{"compound": "near-interface O interstitial in SiO₂/Si(111)", "system": "0.5 Å into the Si from interface 2, bonded to 2 Si at charge 0, bonded to 2 Si at charge -2, Fermi level at the VBM of Si, against O2 molecules", "method": "HSE06", "remark": "one site in one model; its depth differs with its charge; not checked against measurements", "formation energy (charge -2) [eV]": 2.09}
{"compound": "Al7BN8", "space_group": "Cm", "system": "interstitial Fe, an ordered alloy", "method": "HSE06", "distance from the Fe atom to its nearest neighbour, B (charge -3) [Å]": 1.89}
{"compound": "V_As near the interface of coherently strained In₀.₅Al₀.₅As on In₀.₅Ga₀.₅As(001)", "system": "2.2 Å into the In0.5Al0.5As from interface 1, at a site bonded to 2 Al + 2 In", "method": "HSE06", "remark": "one site in one model; includes a wider rearrangement of the stack; this method missed its lab check", "effective correlation energy U (charge -1) [eV]": 0.63}
{"compound": "rhombohedral lanthanum aluminium oxide", "system": "manganese on the aluminum site (MnAl), in its lowest form at each charge", "method": "HSE06", "remark": "rough, as the host's stress is far from linear; not checked against measurements", "relaxation volume (charge -1, Fermi level at the valence band top) [Å³]": 13.6, "relaxation volume (charge -1, Fermi level at the conduction band bottom) [Å³]": 15.1}
{"compound": "RhCl(CO)₂* on NH-precovered Rh(211), 7.5 NH nm⁻²", "system": "1.07 nm² cell", "method": "r²SCAN+rVV10//rev-vdW-DF2", "remark": "the same calculation in rev-vdW-DF2 missed its lab check on clean surfaces; the layer rearranges into a higher form than its reference, and a lower one may exist; an adsorbed state may be short-lived; it may split as it lands; the slab's lower magnetic state isn't used", "change in adsorption energy from the clean surface (positive if weaker) [eV]": 1.31}
{"compound": "mono-F-terminated Ge(111), one F per top-layer Ge", "system": "etch step (*Ge)3GeF + H2O(g) → (*Ge)3Ge(OH) + HF(g) (H2O replacing F), 1.25 nm² cell", "method": "transition-state theory on RPBE//r²SCAN+rVV10", "remark": "r2SCAN+rVV10 missed its lab check on barriers", "log10 of the rate of crossing the barrier in s⁻¹ (from the gas at 1 Torr, per free site, 25 °C)": -9.8, "log10 of the rate of crossing the barrier in s⁻¹ (from the gas at 1 Torr, per free site, 250 °C)": -4.8, "log10 of the rate of crossing the barrier in s⁻¹ (from the gas at 1 Torr, per free site, 600 °C)": -2.0}
{"compound": "missing oxygen atom with 2 added fluorine atoms near the interface of o-HfO₂(100) on a-SiO₂", "system": "0.7 Å into the orthorhombic HfO2 from interface 1", "method": "HISS", "remark": "one site in one model; includes a wider rearrangement of the stack; involves a charge at which the stack's own anions bond to each other; the same calculation in HSE06 missed its lab check", "transition level above valence band of orthorhombic HfO2 (+2/+1) [eV]": 2.27}
{"compound": "gas-phase reaction of CpRu(CO)2Et with BCl₃ to give CpRu(CO)2Cl and BCl₂CH₂CH₃", "method": "ωB97M-V//ωB97X-D3(BJ)", "Eckart tunneling factor at the highest transition state (100 °C)": 1, "Eckart tunneling factor at the highest transition state (200 °C)": 1, "Eckart tunneling factor at the highest transition state (300 °C)": 1, "Eckart tunneling factor at the highest transition state (400 °C)": 1}
{"compound": "β-Si3N4", "space_group": "P63/m", "system": "C on Si's site next to Ti on Si's site, net spin 1 μB at charge -1 and 0 μB at charge -2, in a metastable form at charge -1", "method": "DD-r²SCAN + one-dimensional multiphonon theory with HSE06 coupling", "remark": "the spin is unsure; a lower electronic state was found; from an extrapolated curve; other routes probably dominate; such values missed their lab check badly, and real capture can be far faster", "direct multiphonon capture cross-section at 300 K (hole capture at charge -2) [cm²]": 5.8e-23}
{"compound": "zircon-type ZrSiO₄", "system": "phosphorus–phosphorus complex (PSi–PSi), charge +1, spin 1/2, about Cs symmetry, nucleus: Zr with 8 O at 2.18 to 2.37 Å, with the most spin", "method": "DD-PBE0 on HSE06 geometries", "remark": "not checked against measurements; this charge is never the stable one", "quadrupole coupling eQVzz/h of ⁹¹Zr [MHz]": -65.6}
{"compound": "Ti₂AlC", "space_group": "P6₃/mmc", "system": "vacancy-mediated migration of calcium, on Al's site, paired with a vacancy of Al", "method": "PBEsol on r²SCAN geometries", "remark": "the same calculation in r2SCAN missed its lab check; a structure wasn't relaxed in its final electronic state; diffusion in real samples may be far faster", "activation energy of diffusion with equilibrium vacancies (against bulk Al) [eV]": 3.82}
{"compound": "clean a-HfO₂ slab", "system": "C atom (in C3H9Si; bonded to 3 H and Si; C-Si 1.85 Å; one of 2 alike) of reacted SiMe3Cl (split into C3H9Si (on O) and Cl (on Hf)), coverage 0.84 per nm²", "method": "r²SCAN on r²SCAN+rVV10 geometries", "remark": "one small patch, and a learned potential made the glass; other products may be lower", "Bader charge of C (ground state) [e]": -0.74, "Bader charge of C (with the core hole, counting its charge) [e]": -1.41, "adsorbate's gain of Bader electrons with the core hole (which overstates the charge transfer)": 0.12, "range of the initial-state C 1s shifts over the like atoms (highest less lowest) [eV]": 0.11}